{"compound": "HfRu(100) deposited on WO3(001)", "method": "r²SCAN+rVV10", "remark": "this method failed a lab check: work of separation", "work of separation [J/m²]": 2.66}